Compound, Symmetry, System, Functional, Remark, Result, lab value
AgInSnO4, Pmc21, -, DFT (r2SCAN), -, ρ_calc 7.303 g/cm^3; mean nearest-neighbour (NN) spacing 2.093 Å; cell parameter a 3.215 Å; lattice parameter b 5.755 Å; cell length c 9.964 Å; average of the 3 shortest interatomic distances from the Ag site 2.295 Å, -
lead sulfate (PbSO4), -, freestanding sheet, HSE06@PBE, -, EA 2.86 eV, -
potassium germanium iodide (KGeI3), Pm-3m, -, DFT (LDA), -, calculated VBM–CBM gap 0.43 eV, -
CrNb4C2N3, P-6m2, -, PET-OMat-S (machine-learned potential), -, Hill-averaged shear modulus G_H 201.2 GPa; VRH Young's modulus 495.7 GPa; c11 547.6 GPa; c12 171.3 GPa; c13 159.8 GPa; c33 714.6 GPa, -
Nb2Mn4O9, P-3c1, -, PBE+U, -, largest local magnetic moment (spin contribution) 4.590 μB, "ordered moment 5 μB (ordered corundum, for Mn)"
SnSiSSe3, -, "freestanding sheet, under an in-plane biaxial strain of -1.2%", DFT (r2SCAN), doubtful, EA 5.49 eV, -
CoRhRuNb, Pmmm, -, PET-OMat-S (machine-learned potential), -, mean atomic volume 14.0 A^3/atom, -
AlIn2As3, I-4m2, -, PET-OMat-S (machine-learned potential), -, wavenumber of the lowest-lying optical phonon at the Brillouin zone centre (negative if imaginary) 52.88 1/cm, -